Computed values

r²SCAN molecular dynamics run on (-111) surface of monoclinic HfO2, originally clean, then Br-substituted (O replaced by 2 Br, 0.8 per nm²), recoil ejection of HfBr2 from the surface, outward-normal kick to the whole HfBr2 group incl. shared ligands, 5 Hf-O and 3 Br-Hf bonds to the surface, Hf 1.98 Å below the highest atom, 1.31 nm² cell, 0 K, one trajectory, 18.18 eV recoil, departing fragment = kicked atoms plus ligands that stayed on them, minus any that broke away finished: rise of the leaving fragment at t = 172.42 fs = 3.52 Å, rise of the leaving fragment at t = 220.42 fs = 4.01 Å, rise of the leaving fragment at t = 283.32 fs = 4.52 Å